Computed values

Crystal & Case & Functional & Remark & Infrared intensity (per cell, field normal to the surface) [km/mol] \\
\hline
(001)-oriented silicon (2×1 surface, bare apart from the active site) & band of the scissor of SiH2 bonded to two Si (one mode per cell) at the reacting site before the step SiH2* → Si* + H2(g) (bridging the two atoms of one dimer (Si and Si)), 2.4 nm² cell & r2SCAN+rVV10 & not checked against measurements; this method's intensities are noisy on Si and Ge, and weak ones by twofold or more & 53 \\
amorphous SiO$_{2}$ with a surface OH density of 4.1 nm⁻² & band of the O-H stretch of hydrogen-bonded OH bonded to Si (the 3rd highest in wavenumber of 3 such; one mode per cell) at the reacting site after the step O-H* + SiMe2(NMe2)2 → O-SiMe(NMe2)2* + CH4, 1.5 nm² cell & rev-vdW-DF2 & not checked against measurements; one small patch, and a learned potential made the glass; the product may have lower forms & 550 \\